Computed values

an O vacancy with 2 neighboring O replaced by 2 N, near the a-La2O3/a-SiO2 interface (in the amorphous La2O3, 1.8 Å away from interface 1) was studied in HSE06 (remark: one site in one model; involves a charge at which two N have bonded as N2 or its anion; the defect moves or rebonds away from this site; this method missed its lab check), where its isotropic N-14 hyperfine coupling constant of the atom with the largest spin density, charge state +3 equals 12.0 MHz.